At the r2SCAN+rVV10 level, a tetragonal MgSiAs2(110)/chalcopyrite MgGeP2(110) junction (remark: not checked against measurements) shows a valence band offset ΔE_v (positive if lower in the substrate) of 0.31 eV and a conduction band offset ΔE_c (positive if lower in the substrate) of 0.07 eV.

According to r2SCAN+rVV10 with HSE06 band edges, F-43m HfPdSn(110) on F-43m TmNiSb(110) (remark: 4f levels left out) has a valence band offset ΔE_v (positive if lower in the substrate) of 0.03 eV and a conduction band offset ΔE_c (positive if lower in the substrate) of 0.23 eV.